Calculated properties

Task: estimate the r²SCAN with HSE06 band edges result for Tb on Cd's site in MgCd2S3 in Imm2 (in the growth that favours it most).
Answer: ΔE_f(q = +1) with the Fermi energy at the VBM -1.04 eV and ΔE_f(q = 0) with the Fermi energy at the VBM 1.70 eV

Task: estimate the r²SCAN+rVV10 with HSE06 band edges result for the N_S defect in molybdenite (MoS2) in P63/mmc (Δμ at the growth limit of lowest defect ΔH_f).
Answer: ΔE_f(q = 0) with the Fermi energy at the VBM 1.68 eV and ΔE_f(q = -1) with the Fermi energy at the VBM 1.82 eV